Calculated properties

With r²SCAN+U, we obtain for CuCoAlO4 [P4_122] (at 600 K) a lattice thermal conductivity along the a axis within a single 100 nm grain of 7.1 W/m·K, a phonon thermal conductivity in the b direction inside one 100 nm grain of 7.1 W/m·K and a lattice thermal conductivity along the c axis within a single 100 nm grain of 7.4 W/m·K. Calculations on Sr9Cu2Zn4O14 [C2/m] (at 600 K) with r2SCAN yield a lattice thermal conductivity along the a axis within a single 100 nm grain of 1.4 W/m·K, a phonon thermal conductivity in the b direction inside one 100 nm grain of 2.1 W/m·K and a lattice thermal conductivity along the c axis within a single 100 nm grain of 1.3 W/m·K.